When SnSiTe3 in C2/m is calculated with PBEsol, the atomic volume is 32.6 A^3/atom.